Q: What does HSE06-D3(BJ)//r²SCAN+rVV10 give for the etch step (*O)2(*S)SiF + HF(g) → (*O)2SiF2 + *SH (HF breaking the Si-S back bond; S in place of one of the site's O neighbours) on α-cristobalite SiO2(101) with 4.9 single silanols per nm² (1.63 nm² cell)?
A: The calculated thin-slab bandgap (before the etch step, surface states included) is 6.44 eV, the slab HOMO energy vs. vacuum before the reaction step is -7.87 eV, the LUMO level of the slab before the etch step (E_vac = 0) is -1.43 eV, the calculated E_g of the thin slab at the TS, surface states included is 7.39 eV and the calculated E_gap (thin slab, incl. surface states, products adsorbed) is 6.13 eV.

Q: What does HSE06-D3(BJ)//r²SCAN+rVV10 give for the etch step CCl4(g) → CCl3 (near the surface, with no covalent bond to it) + Cl (on 1 Si), where the CCl3 is held as a cation (CCl4 breaking its C-Cl bond) on clean (0001) face of beta-Si3N4 (1.50 nm² surface cell) (remark: its electronic state is in doubt; the surface is metastable, as it has a lower form)?
A: The calculated E_gap (thin slab, incl. surface states, products adsorbed) is 0.14 eV.

Task: estimate the HSE06-D3(BJ)//r²SCAN+rVV10 result for the reaction SiCl4(g) → SiCl3* + Cl* (dissociative adsorption) at the two atoms of one dimer (bare Si and bare Si) on otherwise Cl-covered Si(001)-2×1 (2.36 nm² cell) (remark: its k-points omit Γ, so the gap may be too wide).
Answer: calculated electronic gap of the thin slab model with its surface states prior to the reaction step 1.56 eV, slab HOMO energy vs. vacuum before reaction -6.31 eV, vacuum-aligned lowest empty level of the slab before the surface reaction -4.75 eV, calculated thin-slab E_g at the TS including surface states 2.04 eV and calculated energy gap of the thin slab including surface states with the products bound to the surface 2.28 eV

Q: What does HSE06-D3(BJ)//r²SCAN+rVV10 give for the etch step (*Ge)SiCl3 + *Ge-Cl → *Ge-*Ge + SiCl4(g), where the two that stay were already bonded before the step (SiCl4 leaving, with a neighbour's Cl; once the site has reacted with 2 HCl) on Cl-terminated Si0.5Ge0.5(100)-(2×1) with one Cl per dimer atom (at the Si atom initially coordinated to three Cl at 2.03, 2.03 and 2.04 Å and one Ge at 2.43 Å, breaking the 2.43 Å bond, 1.22 nm² supercell) (remark: includes the strain of a crowded layer; its k-points omit Γ, so the gap may be too wide; one random arrangement of the alloy)?
A: The calculated thin-slab bandgap (before the etch step, surface states included) is 2.01 eV, the slab HOMO energy vs. vacuum before the reaction step is -6.56 eV, the LUMO level of the slab before the etch step (E_vac = 0) is -4.55 eV and the calculated E_g of the thin slab at the TS, surface states included is 1.60 eV.